Calculated properties

1. Al1 N1 (P6₃mc, No. 186), ordered substitutional alloy with B occupying 1/2 of the Al sites, B4 parent lattice, cell formula AlBN₂, cell symmetry P3m1, total charge 0, layered ordering with complete (0001) planes of B: RPBE average lattice parameter a referred to the host unit cell 2.888 Å, average lattice parameter c referred to the host unit cell 4.703 Å
2. C (Fd3̄m, No. 227), ordered substitutional alloy with Sn occupying 1/16 of the C sites, C₁₅Sn (F4̄3m), uncharged cell: RPBE average lattice parameter a referred to the host unit cell 3.847 Å
3. Si (Fd-3m), ordered alloy with Ge on 1 of 16 Si sites, neutral Si15Ge cell of symmetry F-43m: RPBE average lattice parameter a referred to the host unit cell 5.514 Å
4. Ge (Fd3̄m, No. 227), ordered substitutional alloy with Sn occupying 1/8 of the Ge sites, Ge₇Sn (P4̄3m), uncharged cell: DFT (PBEsol) average lattice parameter a referred to the host unit cell 5.790 Å